Computed values

Cd substituting for In at the P core of a 90° Shockley partial in InP (indium phosphide) (#216) (Burgers vector 1/6⟨112⟩, line along ⟨110⟩, glide plane (111), core structure: glide set, with the double-period reconstruction, one defect per 16.7 Å of line) was studied in r2SCAN meta-GGA, where its shortest interatomic distance to Cd at the core in charge state -1 equals 2.58 Å, its Löwdin charge on Cd at the dislocation core in charge state -1 equals 1.27 e, its distance from the dislocation core center to the most stable site, q = -1 equals 1.1 Å and its excess Voronoi volume of its most stable site in the clean dislocation core, for charge state -1 equals 4.4 %.